{"compound": "amorphous InGaZnO4 of low density (4.75 g/cm³)", "system": "O atom (bonded to 1 Ga and 2 Zn; 3.24 Å from the defect) at an O vacancy (charge +2; the missing O was bonded to 1 In, 1 Ga and 1 Zn; nearest metals In at 2.4 Å, Zn at 2.5 Å, Ga at 3.0 Å, Ga at 3.4 Å and Zn at 3.8 Å)", "method": "LAK on r2SCAN geometries", "remark": "such values missed their lab check; a learned potential made the glass; includes a lasting rearrangement of the glass", "nuclear quadrupole coupling constant C_Q of ¹⁷O [MHz]": 4.61}
{"compound": "amorphous phase of In-Ga-Zn-O with 4:2:3 cation stoichiometry", "system": "O atom (bonded to 1 In and 2 Zn; 3.91 Å from the defect) at an O vacancy (charge +2; the missing O was bonded to 2 In and 2 Zn; nearest metals Zn at 2.3 Å, In at 2.5 Å, Zn at 2.6 Å, In at 3.1 Å and In at 3.3 Å)", "method": "LAK on r2SCAN geometries", "remark": "such values missed their lab check; a learned potential made the glass", "nuclear quadrupole coupling constant C_Q of ¹⁷O [MHz]": 4.44}
{"compound": "indium zinc oxide (amorphous, 1 In per 2 Zn)", "system": "O atom (bonded to 2 In and 2 Zn; 2.77 Å from the defect) at interstitial H (charge -1; as H on metal; nearest metals In at 1.9 Å, In at 1.9 Å, In at 3.1 Å, Zn at 3.1 Å and Zn at 3.2 Å)", "method": "LAK on r2SCAN geometries", "remark": "such values missed their lab check; a learned potential made the glass; usually not the lowest form at this charge", "nuclear quadrupole coupling constant C_Q of ¹⁷O [MHz]": 2.50}
{"compound": "amorphous phase of In-Ga-Zn-O with 2:1:1 cation stoichiometry", "system": "O atom (bonded to 2 In and 1 Zn; 2.77 Å from the defect) at an O vacancy holding one H (charge +1; as H on metal; the missing O was bonded to 2 In and 1 Ga; nearest metals In at 2.1 Å, In at 2.4 Å, Zn at 2.6 Å, Ga at 2.7 Å and Zn at 3.1 Å)", "method": "r2SCAN meta-GGA", "remark": "such values missed their lab check; a learned potential made the glass", "nuclear quadrupole coupling constant C_Q of ¹⁷O [MHz]": 4.81, "EFG asymmetry parameter η": 0.46}
{"compound": "indium zinc oxide (amorphous, 1 In per 1 Zn)", "system": "O atom (bonded to 3 In and 1 Zn; 3.06 Å from the defect) at an O vacancy (charge 0; the missing O was bonded to 2 In and 1 Zn; nearest metals In at 1.7 Å, Zn at 2.0 Å, In at 2.2 Å, In at 3.1 Å and Zn at 3.8 Å)", "method": "HSE06 on r2SCAN geometries", "remark": "such values missed their lab check; a learned potential made the glass", "nuclear quadrupole coupling constant C_Q of ¹⁷O [MHz]": 2.03}
{"compound": "amorphous phase of In-Ga-Zn-O with 5:1:3 cation stoichiometry", "system": "O atom (bonded to 1 Ga and 3 Zn; 3.19 Å from the defect) at an O vacancy holding one H (charge -1; as H on metal; the missing O was bonded to 1 Ga and 2 Zn; nearest metals Zn at 2.0 Å, Zn at 2.0 Å, Ga at 2.1 Å, In at 2.6 Å and Ga at 3.3 Å)", "method": "LAK on r2SCAN geometries", "remark": "such values missed their lab check; a learned potential made the glass; metals trap two of the electrons, and in HSE06 such forms are almost never as stable as charge +1", "nuclear quadrupole coupling constant C_Q of ¹⁷O [MHz]": -1.41}
{"compound": "amorphous phase of In-Ga-Zn-O with 1:1:2 cation stoichiometry", "system": "O atom (bonded to 2 In and 1 Zn; to 3 In and 1 Zn without the defect; 3.18 Å from the defect) at interstitial H (charge -1; as H on metal; nearest metals Ga at 1.6 Å, Zn at 2.1 Å, Zn at 3.0 Å, In at 3.2 Å and Zn at 3.3 Å)", "method": "r2SCAN meta-GGA", "remark": "such values missed their lab check; a learned potential made the glass; usually not the lowest form at this charge; includes a lasting rearrangement of the glass", "nuclear quadrupole coupling constant C_Q of ¹⁷O [MHz]": 3.86, "EFG asymmetry parameter η": 0.47}
{"compound": "amorphous phase of In-Ga-Zn-O with 2:1:3 cation stoichiometry", "system": "O atom (bonded to 3 In and 1 Zn at 1.94 to 2.32 Å), defect-free quenched configuration #1", "method": "r2SCAN with semicore states", "remark": "such values missed their lab check; a learned potential made the glass; the sign means little, as η is near 1", "nuclear quadrupole coupling constant C_Q of ¹⁷O [MHz]": 2.14}